a collision-limit estimate on r2SCAN-D4//PBE0-D3(BJ) predicts that the gas-phase reaction WCl5(NH2) → WCl5 + NH2 (remark: not checked against measurements; spin-orbit coupling is treated only roughly) has a log10 of an upper bound on the high-pressure rate constant in s⁻¹ at 200 °C of -7.0, a log10 of an upper bound on the high-pressure rate constant in s⁻¹ at 300 °C of -2.6 and a log10 of an upper bound on the high-pressure rate constant in s⁻¹ at 400 °C of 0.5.

LAK on r2SCAN geometries predicts that a Zn atom (bonded to 4 O at 1.89 to 2.12 Å) in amorphous In-Zn oxide (In:Zn = 2:1) (defect-free, quenched sample 2) (remark: such values missed their lab check; a learned potential made the glass) has a ⁶⁷Zn quadrupole coupling constant (C_Q) of -21.3 MHz.

r2SCAN+rVV10 predicts that perovskite SrTiO3 with 1 Hf for Ti in 4 formula units ((001) film at -1% biaxial strain, space group P4) (remark: not checked against measurements; functionals give different space groups; for one orientation of the dopants) has a strain energy referenced to the fully relaxed, stress-free cell of 2.2 meV per formula unit and an average in-plane stress (tensile positive) of -1.4 GPa.

transition-state theory on optB88-vdW//r2SCAN+rVV10 predicts that the reaction HfCp(NMe2)3 → C11H22HfN3* + H* (by C-H scission; HfCp(NMe2)3 = (cyclopentadienyl)tris(dimethylamido)hafnium) at a full inhibitor layer of butylamine (bound by BuNH2 → C4H10N* + ½ H2; 2.5 per nm²), less one molecule per cell, on clean ruthenium (0001) surface (1.57 nm² surface unit cell, gas-phase pressure of 10 Pa) (remark: not checked against measurements; an unconfirmed saddle; assumes that the H is carried off; with estimated vibrations) has a lg(r$_{net}$ / s⁻¹) per site, competing pathways excluded, T = 150 °C of 4.1, a lg(r$_{net}$ / s⁻¹) per site, competing pathways excluded, T = 250 °C of 4.1 and a lg(r$_{net}$ / s⁻¹) per site, competing pathways excluded, T = 350 °C of 3.4.

PBE0-D3(BJ)//ωB97X-D3(BJ) gives the gas-phase dissociative electron attachment e⁻ + GeH3Ph → GeH2Ph + H⁻ (remark: not checked against measurements) a thermochemical reaction threshold ΔE(0 K) of 2.78 eV.

DFT-PBEsol gives Rh substituting for Al at the Σ3 (112)[1$\bar{1}$0] symmetric tilt grain boundary in RhAl with the CsCl structure (0.87 nm² per antisite atom) (remark: not checked against measurements) a Rice-Wang embrittlement energy per antisite atom, negative if embrittling, antisite atom at the most stable site of either fracture surface of 0.97 eV.

RPBE-D3//r2SCAN+rVV10 gives Hf(OMe)4 adsorbed on hydroxylated α-Al2O3(0001), with 15.3 bridging OH per nm² (coverage 0.73 per nm², intact) (remark: not checked against measurements; counts from the monomer, though the vapour can be largely dimers) an adsorption energy, defined as E(adsorbate/surface) − E(surface) − E(free adsorbate) of -1.47 eV.

HSE06//r2SCAN+rVV10 predicts that the removal of one surface atom as InBr(g) on initially bare InP(110), after adsorbing 0.7 HBr per nm² (1.47 nm² cell) (remark: not checked against measurements; an upper bound) has an energy required for removal at the least strongly held site found, any ligands being taken from the surface of 2.54 eV.

transition-state theory on r2SCAN+rVV10 gives butanethiol adsorbed on amorphous HfO$_{2}$ surface with 6.7 F atoms per nm² (1.19 nm² surface unit cell, gas-phase pressure of 10 Pa) (remark: not checked against measurements; includes a rearrangement of the surface; one patch of a glass that a learned potential made; the slab has a lower form) a log10(θ) at adsorption-desorption equilibrium for the intact molecule, 250 °C, reactions ignored of -1.3.

DFT-r2SCAN predicts that polar orthorhombic (Pca21) HfO2 with Lu on 12.5% of the cation sites and Nb on 12.5% of the cation sites (stress-free, one quasi-random Hf24Lu4Nb4O64 cell, single domain, axis 1 the long one and 3 along the polarization as counted from fluorite) (remark: not checked against measurements) has a C44 of 90 GPa, a C55 of 83 GPa and a C66 of 126 GPa.

HSE06+D3(BJ)//r2SCAN+rVV10 predicts that a 2-atom W cluster on Si(111), with one CH3 on each top Si atom (lowest form found, unreacted with the surface) (remark: the same calculation in r2SCAN+rVV10 missed its lab check; rests on an intact structure that is metastable against reacting with the surface) has a −E$_{form}$ per atom of the adsorbed cluster, relative to isolated adatoms (positive = stable) of 1.70 eV and a reaction energy for cluster(N) → cluster(N−1) + isolated adatom, all adsorbed of 3.40 eV.

RPBE predicts that the W (bcc) Sigma 13 (510)[001] STGB (remark: not checked against measurements) has a work of separation of 5.17 J/m^2.

B3LYP-D4/C-PCM gives the aqueous cleavage of the Si-Ge bond of SiH(SiH3)2-GeH3 (a cluster model of SiGe) by HF (3 further explicit waters, etchant at 1 mol/L, associative path) (remark: this method missed its lab check; ωB97M-V's barriers for Ge and SiGe are far above those from measured etch rates) a ΔG(lower → upper point) at T = 25 °C using the barrier-determining pair from ωB97M-V of 123.4 kJ mol⁻¹.

rev-vdW-DF2 gives substitutional Cl at the Si site 0.3 Å below the Ni/Si-terminated NiSi(111) surface (shortest axis b, longest axis c, chlorine relaxes out of the lattice site) a Cl height above the topmost atoms of the clean surface of 0.92 Å, a deviation of the chlorine atom from the regular lattice position of 1.35 Å, a minimum Cl–Ni interatomic distance of 2.23 Å, an AIM atomic charge q_Cl of -0.49 e and a maximum host-atom displacement of 0.18 Å.

r2SCAN+rVV10 gives w-Ga$_{0.75}$Sc$_{0.25}$N:In with In at 4.17% of cation sites (cell and ions relaxed to zero stress, single Ga$_{34}$Sc$_{12}$In$_{2}$N$_{48}$ SQS cell) a mass density of 5.424 g/cc, an effective polar phonon frequency (⊥ c) of 538 cm⁻¹ and an effective IR-active phonon frequency for E ∥ c of 478 cm⁻¹.

r2SCAN-D4//ωB97X-D3(BJ) predicts that gaseous CoCl(CO)2 (name: dicarbonylchlorocobalt) (remark: not checked against measurements) has a vertical ionization energy of 9.21 eV, a first adiabatic ionization energy of 9.08 eV, an EA_vert of 1.68 eV, an adiabatic electron affinity (AEA) of 2.21 eV and an anion VDE of 2.30 eV.

optB88-vdW//rev-vdW-DF2 predicts that OH adsorbed on Mo(110) precovered with 2.3 (Cp) per nm² (1.75 nm² cell) (remark: the same calculation in rev-vdW-DF2 missed its lab check on clean surfaces; the clean surface's cell may differ in width) has a change in adsorption energy relative to the clean surface (positive = weaker binding) of 0.11 eV.

optB88-vdW//rev-vdW-DF2 gives the CH$_{3}$* adlayer on Si–Ti-terminated C54-TiSi$_{2}$(131) (cell axes a < b < c) (1.11 nm² surface supercell) (remark: not checked against measurements; the surface itself rearranges) an adsorption energy per adsorbate averaged over the adlayer, 10.0 per square nanometre, negative if bound of -1.93 eV and an adsorption energy per adsorbate averaged over the adlayer, 10.9 per square nanometre, negative if bound of -1.78 eV.

DFT-r2SCAN predicts that C2/m β-Ga$_{2}$O$_{3}$ with 2.5% Zr substitution on the Ga sublattice (9.5×10²⁰ dopants/cm³) (neutral dopants periodically arranged on sites with 6-fold oxygen coordination, undoped lattice constants from r2SCAN, SOC omitted) (remark: the same calculation in HSE06 missed its lab check) has a Fermi level position above the VBM of 4.057 eV, a doping-induced increase in optical bandgap of 1.098 eV, an optical (conductivity) effective mass of electrons of 0.437 mₑ and a bare plasma energy of 1.73 eV.

transition-state theory on r2SCAN+rVV10 gives the reaction N-H* + MoO2Cl2 → N-MoO2Cl* + HCl at a full inhibitor layer of HCOOH (bound by HCOOH + NH2* → CHO2* + NH3; 4.3 per nm²), less one molecule per cell, on a-Si$_{3}$N$_{4}$ with 4.3 NH$_{2}$/nm² and 4.3 NH/nm² (1.16 nm² surface unit cell, gas-phase pressure of 10 Pa) (remark: not checked against measurements; its edge-sharing tetrahedra may be unusually reactive; one patch of a glass that a learned potential made; the slab has a lower form; with estimated vibrations) a log10 k$_{des}$ (k$_{des}$ in s⁻¹) for the gaseous product at 400 °C of 11.4 and a log10 of the reactive uptake coefficient at 400 °C of -4.5.

transition-state theory with Eckart tunneling on PW6B95-D3(BJ)//ωB97X-D3(BJ) gives the gas-phase reaction HfI4 + cyclo[NHSiH2NHSiH2] → Hf(NHSiH2NHSiH2I)I3 (second reactant: a molecular model of a silazane ring of two Si; surface modeled: silicon nitride) (remark: not checked against measurements; a structure keeps a stray imaginary mode; overstated, as the saddle lies below the reactants) a log10 of the high-pressure-limit rate constant (cm³ molecule⁻¹ s⁻¹) at 100 °C of -12.5, a log10 of the high-pressure-limit rate constant (cm³ molecule⁻¹ s⁻¹) at 200 °C of -13.1, a log10 of the high-pressure-limit rate constant (cm³ molecule⁻¹ s⁻¹) at 300 °C of -13.4 and a log10 of the high-pressure-limit rate constant (cm³ molecule⁻¹ s⁻¹) at 400 °C of -13.6.

r2SCAN with a full core hole gives an O atom (neighbours In at 2.04 Å (which has 5 O), In at 2.24 Å (5 O), In at 2.26 Å (6 O), In at 2.29 Å (7 O); 2.7 Å from the defect) at an O vacancy (charge 0; the missing O was bonded to 4 In; nearest metals In at 1.6 Å, In at 1.8 Å, In at 2.4 Å, In at 2.5 Å and In at 3.7 Å) in amorphous In$_{2}$O$_{3}$ (remark: such values missed their lab check; a learned potential made the glass) an O K-edge NEXAFS onset shift referenced to the same atom without the defect of -0.21 eV and a defect-induced shift of the same atom's O K-edge absorption centroid of 0.19 eV.

DFT-HSE06 predicts that an O vacancy (charge +1; the missing O was bonded to 1 Ga and 2 Zn; nearest metals Zn at 1.7 Å, Zn at 1.8 Å, Ga at 2.5 Å, Zn at 2.7 Å and Zn at 2.8 Å) in amorphous Ga-Zn mixed oxide with a molar Ga-to-Zn ratio of 1:5 (remark: not checked against measurements; a learned potential made the glass) has an energy with respect to the mean of the two adjacent charge states (positive means this state is never stable) of 0.27 eV.

DFT-HSE06 predicts that interstitial H in 4H-SiC [P63mc] (net spin 0 μB at charge +1 and 1 μB at charge 0) (remark: one charge is never the lowest (negative U); from an extrapolated curve; such values missed their lab check) has a Franck–Condon relaxation energy in charge state 0 after a vertical transition from charge state +1 of 1.40 eV.

scalar-relativistic PBE0 predicts that the isolated neutral Si–Pd diatomic system (lowest-lying state found, central collision (b = 0), energy in the centre-of-mass frame) (remark: not checked against measurements) has an apsis of the collision at 1000 eV of 0.531 Å and an apsis of the collision at 3000 eV of 0.3609 Å.

DFT-r2SCAN gives a free-standing 1.73 nm diameter [100] nanowire of cubic Al$_{3}$Sc [Pm$\bar{3}$m] (56 atoms per unit cell, composition Al$_{42}$Sc$_{14}$) a proportion of bulk bonds up to 3.47 Å long missing from the unrelaxed as-cut structure of 17 % and a fraction of atoms with CN < CN_bulk in the ideal bulk-truncated structure of 50 %.

r2SCAN+rVV10 gives the reaction O-H* + MoO2Br2 → O-MoO2Br* + HBr on amorphous TiO$_{2}$ film surface with an areal OH density of 4.1/nm² (1.46 nm² surface unit cell) (remark: not checked against measurements; one patch of a glass that a learned potential made) a reaction energy to the adsorbed products, relative to the separated reactants of -0.98 eV, a ΔE$_{r}$ for non-interacting reactants going to non-interacting products of -0.51 eV and a by-product desorption energy of 0.47 eV.

B3LYP-D4/C-PCM predicts that the third transition state in the aqueous cleavage of the Si-O bond of Si(OH)3-OSn(OH)3 (a cluster model of a silicate of Sn) by F⁻ (3 further explicit waters, etchant at 1 mol/L, associative path; at this point: Si-O breaks) has an internuclear distance of the scissile Si–O bond to the leaving group of 2.241 Å and an imaginary frequency (absolute value) of 152 cm⁻¹.

CCSD(T)//ωB97X-D3(BJ) predicts that the gas-phase dissociative electron attachment e⁻ + GeCl2(NCMe) → GeCl2⁻ + MeCN (NCMe: acetonitrile) (remark: not checked against measurements) has a thermochemical reaction threshold ΔE(0 K) of -0.98 eV.

one-shot HSE06 on r2SCAN+rVV10 orbitals and geometries predicts that a Pca2_1 ZrO$_{2}$ (101) slab in vacuum (8 cation layers) (polar axis along c, 4 H$_{2}$O adsorbed on each surface per 37 Å² cell) (remark: not checked against measurements; it may have no barrier to the lower form; some molecules are loosely bound and turn easily; sensitive to the arrangement of H; only metastable; the k-mesh can miss a band edge) has an E$_{ea}$ relative to the bulk conduction-band edge (positively polarised face) of -0.24 eV and a bulk-referenced electron affinity (negative polarization face) of 2.67 eV.

r2SCAN+rVV10//rev-vdW-DF2 gives the reaction AlH(hfac)* → Al(hfac)* + H* on Rh(111) (hfac: hexafluoroacetylacetonate) (remark: the same calculation in rev-vdW-DF2 missed its lab check; the slab's lower magnetic state isn't used) a barrier height from the adsorbed reactant to the transition state of 0.12 eV.

PBE0-D3(BJ)//ωB97X-D3(BJ) predicts that the gas-phase dissociation InMe2F → InMe2 + F (remark: not checked against measurements) has a dissociation energy at 0 K of 5.06 eV.